Simulation summary

[r²SCAN] low-density amorphous InGaZnO4 (5.53 g/cm³), O atom (bonded to 1 Ga and 2 Zn; 3.69 Å from the defect) at an O vacancy (charge 0; the missing O was bonded to 2 Ga and 2 Zn; nearest metals Ga at 1.2 Å, Zn at 1.8 Å, Zn at 1.9 Å, Ga at 2.6 Å and Ga at 2.9 Å) (remark: such values missed their lab check; a learned potential made the glass): NQCC C_Q for ¹⁷O = 5.14 MHz, electric field gradient asymmetry parameter = 0.86